We ran DFT-HSE06 on interstitial H near the interface of SiO2 on relaxed Si0.5Ge0.5(001) (depth 8.6 Å in Si0.5Ge0.5 (interface 1), 2-fold Si coordination for q = +1, 1-fold for q = -1) (remark: one site in one model; a metastable level; this method missed its lab check) and found that its vertical transition level relative to the valence band maximum of Si0.5Ge0.5, q = +1 → 0 is 0.73 eV, its E_rel (q: +1 → 0, after the vertical transition) is 0.08 eV, its vertical transition level relative to the valence band maximum of Si0.5Ge0.5, q = 0 → +1 is 0.57 eV, its E_rel (q: 0 → +1, after the vertical transition) is 0.08 eV and its ΔQ between the relaxed geometries of charge states +1 and 0 is 1.4 amu^½ Å.